Simulation summary

At the HSE03 level, tetragonal BaCa3Zr4O12 (space group P-42m) (remark: doubtful: it includes the strain energy of another functional's geometry) shows a ΔH_mix relative to BaZrO3 (I4/mcm) and CaZrO3 (I4/mcm) of 15.20 meV per atom.